Simulation summary

| Compound | Symmetry | Method | Remark | Formation energy [eV per atom] |
|---|---|---|---|---|
| Ni2InSb | Pmn21 | PET-OMat-S (machine-learned potential) | - | -0.14 |
| NaAgSc2Te3Se | P4/mmm | MS2 | doubtful: it includes the strain energy of another functional's geometry | -0.97 |
| PdTiMoSe6 | Cm | PBE+D3(BJ) | - | -0.60 |
| ScZn2 | I41/amd | LDA | doubtful: it includes the strain energy of another functional's geometry | -0.25 |